wurtzite CdSe (P6₃mc) in which 2.78% of the Cd sites hold In, a dopant density of 4.9×10²⁰ cm⁻³, periodic array of neutral dopants, at the undoped r2SCAN+rVV10 lattice, no spin-orbit coupling / HSE06 on r2SCAN geometries (remark: not checked against measurements) / number of conduction electrons per impurity atom: 1 / calculated host E_g without dopants: 1.556 eV